- niobium phosphide (NbP) [I41md, No. 109], freestanding (100) thin film (t = 0.67 nm), 4 atomic planes, ordered array of 2.6 N adatoms per nm² on the upper surface: PBEsol on rescaled r2SCAN geometries (remark: not checked against measurements) adsorption energy per N atom (against ½ N2, negative if bound, without zero-point energy) -1.59 eV